LuPdAl (space group P-62m), (10-10) surface, 12.4 Å film by GGA-PBEsol -> work function Φ 3.5 eV
Mg2Rh(1 1 0) (space group I4/mmm), t_film = 6.7 Å by r²SCAN -> work function Φ 4.1 eV
Sr2Au2Al(1 0 0) (space group Fdd2), t_film = 10.8 Å by HSEsol -> work function Φ 3.0 eV
CoGa2Al6(0 0 1) (space group Immm), t_film = 6.2 Å by r²SCAN -> work function Φ 4.5 eV
HfSeTe (space group P-3m1), two-dimensional crystal, 3 ML by vdW-DF2 (remark: doubtful) -> work function Φ 5.0 eV
PtTe, thin (101)-oriented layer, with a thickness of about 14 Å by vdW-DF-cx -> work function Φ 4.9 eV
Pd4Au4Bi, thin (100)-oriented layer, ca. 9 Å thick, in the ordered crystal's own setting, outermost Au sites occupied by Cd by HSE06 -> work function Φ 4.4 eV
TaO (space group Pm-3m), (110) surface, 6.9 Å film by AM05 -> work function Φ 2.9 eV
Fe2Co(10-10) (space group P-3m1), t_film = 3.4 Å by HSE06 (remark: doubtful) -> work function Φ 3.9 eV
Ta2NbRu2Cu, thin (110)-oriented layer, with a thickness of about 8 Å by r²SCAN -> work function Φ 4.4 eV
CrCu8 (space group I4/mmm), (001) surface, 3.6 Å film by GGA-PBEsol -> work function Φ 4.7 eV
Pt3Sn4(1 1 0) (space group C2/m), t_film = 8.0 Å by LDA -> work function Φ 4.7 eV
LaScC(0 1 0) (space group Pmmn), t_film = 4.6 Å by r²SCAN+SOC -> work function Φ 2.3 eV
Ti3TaNb, thin (110)-oriented layer, ca. 10 Å thick, in the ordered crystal's own setting, outermost Nb sites occupied by Hf by r²SCAN -> work function Φ 3.5 eV
V5Ge(0 1 0) (space group Cmmm), t_film = 12.2 Å by GGA-PBEsol -> work function Φ 5.0 eV
Nb5WMn4(1 0 1) (space group P4/mmm), t_film = 12.0 Å by r²SCAN -> work function Φ 3.9 eV
In2Te (space group Cmcm), (010) surface, 6.5 Å film by GGA-PBEsol -> work function Φ 4.5 eV
Ti2MoAu(1 1 0) (space group Fm-3m), t_film = 4.5 Å by GGA-PBEsol -> work function Φ 4.5 eV
TaP (space group I41md), (100) surface, 9.9 Å film by r²SCAN+SOC -> work function Φ 4.8 eV
SrPdAgSi2(1 0 0) (space group I-4m2), t_film = 4.3 Å by HSE06 -> work function Φ 3.3 eV
SrMgPd4Sn2(11-20) (space group R-3m), t_film = 11.3 Å by r²SCAN -> work function Φ 3.9 eV
Zr5Ga3 (space group I4/mcm), (101) surface, 7.2 Å film by HSE06 -> work function Φ 3.7 eV
NbPtGe(0 1 0) (space group Pnma), t_film = 5.9 Å by r²SCAN -> work function Φ 4.5 eV
SiSbSe3, neutral vacancy on the Sb sublattice (V_Sb) in a sheet, 30 atoms/cell by HSE06 -> work function Φ 6.2 eV